Task: estimate the ωB97M-V/SMD//B3LYP-D4 result for Si–N bond cleavage in water of the SiRN model cluster Si(SiH3)2(NH2)–NHSiH3 by HF2⁻ (3 extra explicit H2O, [etchant] = 1 M, associative pathway) (remark: this method missed its lab check; probably overstates the barrier, as another protonated group would leave first; ωB97M-V's Si-N barriers are far below those from measured etch rates).
Answer: ΔG‡ at 25 °C (maximum rise in G from the reactants or any prior minimum) 48.6 kJ/mol and log10(k_Eyring/s⁻¹) per bond at 25 °C with 1 mol/L etchant 4.3

Task: estimate the r²SCAN-D4/SMD//B3LYP-D4 result for the aqueous oxidation of the Ge-Si bond of GeH(OH)2-SiH3 (a cluster model of SiGe) by H2O2 with F⁻ (3 further explicit waters, etchant at 1 mol/L, its parts already together, an alternative to the lowest path found, multistep oxidation) (remark: this method missed its lab check; rough, as a constrained structure stands in for a saddle; ωB97M-V's barriers for Ge and SiGe are far above those from measured etch rates).
Answer: ΔG‡ at 25 °C (maximum rise in G from the reactants or any prior minimum) 65.7 kJ/mol